First-principles data

Task: estimate the EAM (force field) result for TiMo (Cmme).
Answer: cell volume per atom 16.5 Å3/atom

Task: estimate the DFT (PBEsol) result for cubic Cs₃SO₄Cl (P4̄3m).
Answer: cell volume per atom 27.4 Å3/atom

Task: estimate the DFT (r2SCAN) result for trigonal Ru₂CuAl₃ (P3m1) (remark: doubtful).
Answer: ρλ figure of merit for c-axis transport 102.1 10⁻¹⁶ Ω m²

Task: estimate the r2SCAN+rVV10 result for monoclinic K₂GaYO₄ (P2/m) (at the lattice parameters of K₂GaInO₄).
Answer: computed electronic band gap 3.63 eV

Q: What does DFT (LDA) give for tetragonal CaLuS₂ (P4/mmm)?
A: The single-crystal elastic constant C13 is 21.29 GPa, the single-crystal elastic constant C33 is 245.3 GPa, the single-crystal elastic constant C44 is 41.81 GPa, the VRH Poisson's ratio is 0.237, the isotropic aggregate VP is 5.424 km/s and the shear sound speed (polycrystalline) is 3.184 km/s.

Q: What does rVV10 give for monoclinic VPtGe (P2₁/m) (ε_biax = +4.5% in the (100) plane, all other strains zero)?
A: The near-Fermi-level density of states (DOS, window half-width ≈ 0.2 eV) is 0.665 states/eV per atom.

Q: What does DFT (PBEsol) give for Ca2MgB2O6 (C2/m)?
A: The ΔEf is -2.88 eV atom⁻¹.

Task: estimate the rVV10 result for FeSi-type RuSi.
Answer: lowest Γ-point phonon frequency excluding acoustic modes (imaginary reported as negative) 155.3 cm^-1

Q: What does rVV10 give for Xe (P63/mmc) (at 3 GPa) (remark: without LO-TO splitting)?
A: The highest Γ-point phonon frequency is 95 cm^-1.

Task: estimate the DFT (LDA) result for YLaAl2O6 (R-3).
Answer: computed smallest direct gap 3.940 eV

Task: estimate the PET-OMat-S (machine-learned potential) result for Hf₂AlN MAX phase.
Answer: lowest Γ-point phonon frequency excluding acoustic modes (imaginary reported as negative) 52.92 cm^-1

Q: What does DFT (PBEsol) give for rhombohedral BaIrNiGa (R3m)?
A: The lowest Γ-point phonon frequency excluding acoustic modes (imaginary reported as negative) is 56.26 cm^-1, the ab-plane electron-phonon resistivity at room temperature is 59.61 μΩ·cm, the phonon resistivity ρph parallel to c at room temperature is 284.0 μΩ·cm, the electron-phonon coupling parameter is 0.339 and the mean free path le of conduction electrons at room temperature is 3.824 nm.

Q: What does DFT (PBEsol) give for orthorhombic CdZn₃S₃Se (Pmm2)?
A: The hole conductivity effective mass (directional harmonic mean) is 0.325 m₀, the G_Hill is 27.16 GPa, the Young's modulus (Voigt–Reuss–Hill average) is 72.20 GPa, the VRH Poisson's ratio is 0.329 and the isotropic aggregate VP is 4.757 km/s.

Q: What does hybrid DFT (HSE06) give for orthorhombic Rh₂Sn₃Pb (Fmm2) (at 12 GPa)?
A: The cell volume per atom is 18.4 Å3/atom.

Q: What does DFT (PBEsol) give for monoclinic SnSi₆C (Pm) ((100) in-plane biaxial strain of -0.75%)?
A: The cell volume per atom is 18.1 Å3/atom.

Q: What does DFT (r2SCAN) give for triclinic CaZrPbO₅ (P1̄) (uniaxial strain ε = -1.2% along [100])?
A: The longest Pb bond length in the first coordination shell is 2.365 Å and the mean strain normal to the load axis is 0.409 %.

Q: What does r2SCAN-L give for Pd2Ni4ZnCd5 (I4/mmm) (at 6 GPa)?
A: The near-Fermi-level density of states (DOS, window half-width ≈ 0.4 eV) is 0.407 states/eV per atom.

Task: estimate the DFT (r2SCAN) result for tetragonal Sr₃AsClBr₂ (P4/mmm).
Answer: ΔEf -2.25 eV atom⁻¹

Q: What does DFT (LDA) give for Pd9Al2Sn (P-3m1) (remark: doubtful: it includes the strain energy of another functional's geometry)?
A: The ΔEf is -0.58 eV atom⁻¹.

Q: What does hybrid DFT (HSE06) give for tetragonal LuSi₂TaO₈ (I4̄)?
A: The computed smallest direct gap is 5.187 eV.

Q: What does DFT (r2SCAN) give for tetragonal YRu₂GeP (I4mm)?
A: The near-Fermi-level density of states (DOS, window half-width ≈ 0.2 eV) is 0.329 states/eV per atom, the free-carrier plasma energy averaged over all directions is 4.672 eV, the ab-plane unscreened plasma frequency is 3.927 eV, the ħω_p,c is 5.887 eV, the direction-averaged ρλ is 15.00 10⁻¹⁶ Ω m² and the resistivity–mean free path product in the basal plane is 20.83 10⁻¹⁶ Ω m².

Task: estimate the DFT (r2SCAN) result for tetragonal HgPbS₂ (P4̄m2) (remark: doubtful: two programs disagree under PBEsol).
Answer: hole conductivity effective mass (directional harmonic mean) 1.006 m₀

Task: estimate the DFT (PBEsol) result for RaSrBr4 (R-3m).
Answer: static dielectric constant κ 8.5

Task: estimate the DFT (LDA) result for CdZnSi2Sb3P (P1).
Answer: hole conductivity effective mass (directional harmonic mean) 0.145 m₀ and mixing energy relative to CdZnSi₂P₄ and CdZnSi₂Sb₄ in the I4̄ structure 24.18 meV per atom

Task: estimate the r2SCAN+D3(BJ)-ATM result for monoclinic KRbSrCd₂S₄ (Cm) (remark: doubtful: it includes the strain energy of another functional's geometry).
Answer: ΔEf -1.44 eV atom⁻¹

Task: estimate the DFT (PBEsol) result for tetragonal VPtO₄ (I4₁md) (remark: not the ground state).
Answer: G_Hill 93.39 GPa, Young's modulus (Voigt–Reuss–Hill average) 249.6 GPa, maximum spin magnetic moment on a single atom 0.726 Bohr magnetons, VRH Poisson's ratio 0.336, isotropic aggregate VP 6.731 km/s and shear sound speed (polycrystalline) 3.344 km/s

Q: What does hybrid DFT (HSE06) give for cubic Co₃AgC (Pm3̄m) (remark: doubtful)?
A: The lowest Γ-point phonon frequency excluding acoustic modes (imaginary reported as negative) is 145.0 cm^-1.

Task: estimate the hybrid DFT (HSE06) result for Ta2PtAg3 (R-3m) (remark: without LO-TO splitting).
Answer: highest Γ-point phonon frequency 328 cm^-1

Q: What does SevenNet-0 (machine-learned potential) give for tetragonal SrPtGe₂Si (I4mm)?
A: The lowest Γ-point phonon frequency excluding acoustic modes (imaginary reported as negative) is 68.21 cm^-1.

Task: estimate the DFT (PBEsol) result for tetragonal NaGaSe₂ (I4̄2d).
Answer: static dielectric constant κ 9.5

Q: What does M06-SX give for tetragonal Rb₂MnI₄ (I4/mmm) (ε_biax = -2.25% in the (001) plane, all other strains zero)?
A: The magnetic moment per atom is 0.00 μ_B/atom.

Q: What does hybrid DFT (HSE06) give for hexagonal Na₂AgAuSe₂ (P6̄m2) (remark: without LO-TO splitting)?
A: The highest Γ-point phonon frequency is 182 cm^-1.